Calculated properties

formula & space group & method & result \\
\hline
CrV$_{2}$Te$_{6}$ & No. 12 & r2SCAN+rVV10 & modulus of the Cr atomic spin moment with SO coupling 2.99 μ_B; modulus of the V atomic spin moment with SO coupling 1.56 μ_B; modulus of the Te atomic spin moment with SO coupling 0.15 μ_B; net spin moment μ$_{S}$ from a spin-orbit calculation 5.37 μB per formula unit \\
Ba$_{2}$BiAmO$_{6}$ & No. 12 & r2SCAN meta-GGA & modulus of the Am atomic spin moment with SO coupling 3.98 μ_B \\